Simulation summary

Crystal & Symmetry & Case & Theory & Result \\
\hline
W6AgSe8 & R-3 & fixed Cr6AgSe8 cell & SevenNet-l3i5 (machine-learned potential) & Hill-averaged shear modulus G_H 19.37 GPa; Young's modulus (Voigt–Reuss–Hill average) 54.54 GPa; elastic stiffness constant C11 102.1 GPa; elastic stiffness constant C12 67.46 GPa; elastic stiffness constant C13 97.99 GPa; elastic stiffness constant C33 290.6 GPa \\
ordered SnCdS1.5Se0.5 & P4/mmm & - & MACE-MPA-0 (machine-learned potential) & Hill-averaged shear modulus G_H 20.74 GPa; Young's modulus (Voigt–Reuss–Hill average) 55.03 GPa; elastic stiffness constant C11 94.39 GPa; elastic stiffness constant C12 29.32 GPa; elastic stiffness constant C13 33.83 GPa; elastic stiffness constant C33 92.60 GPa \\
Ag2CdSnTe4 & I-42m & - & PBEsol & Hill-averaged shear modulus G_H 13.21 GPa; Young's modulus (Voigt–Reuss–Hill average) 36.06 GPa; elastic stiffness constant C11 55.36 GPa; elastic stiffness constant C12 39.32 GPa; elastic stiffness constant C13 39.32 GPa; elastic stiffness constant C33 55.11 GPa \\
NiRu6Al & P4/mmm & - & MACE-MPA-0 (machine-learned potential) & Hill-averaged shear modulus G_H 108.7 GPa; Young's modulus (Voigt–Reuss–Hill average) 286.8 GPa; elastic stiffness constant C11 356.4 GPa; elastic stiffness constant C12 213.5 GPa; elastic stiffness constant C13 215.9 GPa; elastic stiffness constant C33 375.1 GPa \\
TiNb3Pd12 & P-3m1 & - & SevenNet-0 (machine-learned potential) & Hill-averaged shear modulus G_H 40.64 GPa; Young's modulus (Voigt–Reuss–Hill average) 113.8 GPa; elastic stiffness constant C11 252.4 GPa; elastic stiffness constant C12 164.3 GPa; elastic stiffness constant C13 152.8 GPa; elastic stiffness constant C33 265.4 GPa \\
HfTaAl & P63/mmc & - & MACE-MPA-0 (machine-learned potential) & Hill-averaged shear modulus G_H 70.09 GPa; Young's modulus (Voigt–Reuss–Hill average) 184.6 GPa; elastic stiffness constant C11 272.4 GPa; elastic stiffness constant C12 149.3 GPa; elastic stiffness constant C13 79.98 GPa; elastic stiffness constant C33 347.0 GPa \\
Ca2LaCuSe4 & Cmmm & - & PET-OMAD-S (machine-learned potential) & Hill-averaged shear modulus G_H 11.80 GPa; Young's modulus (Voigt–Reuss–Hill average) 32.76 GPa; Poisson's ratio from the Hill-averaged bulk and shear moduli 0.388; longitudinal wave velocity of the polycrystalline aggregate 3.539 km s⁻¹; transverse wave speed c_T in a polycrystalline solid 1.515 km s⁻¹; θ_D from the mean sound velocity 176.4 K \\
Ag2Sb2MnSe6 & C2/m & fixed Ag2Sb2MnS6 cell & MACE-MPA-0 (machine-learned potential) & Hill-averaged shear modulus G_H 21.43 GPa; Young's modulus (Voigt–Reuss–Hill average) 58.31 GPa; Poisson's ratio from the Hill-averaged bulk and shear moduli 0.360; longitudinal wave velocity of the polycrystalline aggregate 3.789 km s⁻¹; transverse wave speed c_T in a polycrystalline solid 1.770 km s⁻¹; θ_D from the mean sound velocity 212.4 K \\
SrB2S4 & R-3 & - & PET-MAD-S 1.6 (machine-learned potential) & Hill-averaged shear modulus G_H 10.64 GPa; Young's modulus (Voigt–Reuss–Hill average) 28.49 GPa; elastic stiffness constant C11 77.43 GPa; elastic stiffness constant C12 37.37 GPa; elastic stiffness constant C13 11.21 GPa; elastic stiffness constant C33 30.94 GPa \\
CsNa2VSe4 & I-42m & - & PET-MAD-S 1.6+D3(BJ) (machine-learned potential) & Hill-averaged shear modulus G_H 7.85 GPa; Young's modulus (Voigt–Reuss–Hill average) 21.09 GPa; elastic stiffness constant C11 42.22 GPa; elastic stiffness constant C12 19.80 GPa; elastic stiffness constant C13 11.76 GPa; elastic stiffness constant C33 33.78 GPa \\
MgBi2O6 & P-421m & - & PBEsol & Hill-averaged shear modulus G_H 52.25 GPa; Young's modulus (Voigt–Reuss–Hill average) 137.4 GPa; elastic stiffness constant C11 151.3 GPa; elastic stiffness constant C12 112.0 GPa; elastic stiffness constant C13 88.93 GPa; elastic stiffness constant C33 239.7 GPa \\
MnFe2B4 & Immm & - & PBEsol & Hill-averaged shear modulus G_H 167.9 GPa; Young's modulus (Voigt–Reuss–Hill average) 420.2 GPa; Poisson's ratio from the Hill-averaged bulk and shear moduli 0.251; longitudinal wave velocity of the polycrystalline aggregate 8.750 km s⁻¹; transverse wave speed c_T in a polycrystalline solid 5.043 km s⁻¹; θ_D from the mean sound velocity 850.1 K \\
SiF4 & I-43m & - & r²SCAN+D3(BJ) & Hill-averaged shear modulus G_H 4.82 GPa; Young's modulus (Voigt–Reuss–Hill average) 12.48 GPa; elastic stiffness constant C11 12.11 GPa; elastic stiffness constant C12 9.19 GPa; elastic stiffness constant C44 10.10 GPa \\
PdPbF6 & R-3m & - & PBEsol & Hill-averaged shear modulus G_H 18.12 GPa; Young's modulus (Voigt–Reuss–Hill average) 49.74 GPa; elastic stiffness constant C11 73.88 GPa; elastic stiffness constant C12 56.18 GPa; elastic stiffness constant C13 48.84 GPa \\
Mg3IrAu2 & P4/mmm & - & PET-OMat-S (machine-learned potential) & Hill-averaged shear modulus G_H 42.86 GPa; Young's modulus (Voigt–Reuss–Hill average) 111.6 GPa; elastic stiffness constant C11 140.5 GPa; elastic stiffness constant C12 73.21 GPa; elastic stiffness constant C13 77.39 GPa; elastic stiffness constant C33 113.2 GPa \\
CsHgTlCl6 & P312 & - & BLYP & Hill-averaged shear modulus G_H 3.55 GPa; Young's modulus (Voigt–Reuss–Hill average) 9.62 GPa; elastic stiffness constant C11 22.89 GPa; elastic stiffness constant C12 14.03 GPa; elastic stiffness constant C13 7.05 GPa \\